BaCo2Ge (P63/mmc) / r2SCAN / ΔH_f: -0.2 eV per atom
Ga2Cu3Sb (P4/mmm) / r2SCAN / ΔH_f: 0.2 eV per atom
Sn3Ga2Cd2 (P-1) / r2SCAN / ΔH_f: 0.1 eV per atom
Al2GaInBSb5 (Cm) / PBEsol / ΔH_f: 0.1 eV per atom
AuAg5La4 (Amm2) / PET-MAD-S 1.6 (machine-learned potential) / ΔH_f: -0.4 eV per atom
Ni2CoRuSi8 (R-3m) / MACE-MPA-0 (machine-learned potential) / ΔH_f: -0.4 eV per atom
TiW3Nb2C6 (P4mm) / PET-OMat-S (machine-learned potential) / ΔH_f: -0.2 eV per atom
TaNa3S4 (I-42m) / WC (remark: doubtful: it includes the strain energy of another functional's geometry) / ΔH_f: -1.1 eV per atom
ScSeCl (Pmmn) / MACE-MPA-0+D3(BJ) (machine-learned potential) / ΔH_f: -2.0 eV per atom
Pt2Sn3S7Se3 (P3m1) / rev-vdW-DF2 / ΔH_f: -0.4 eV per atom
AlCu4Lu5 (P4/mmm) / PET-OMat-S (machine-learned potential) / ΔH_f: -0.3 eV per atom
Al2Co4FeCr (R-3m) / HSE06 / ΔH_f: -0.3 eV per atom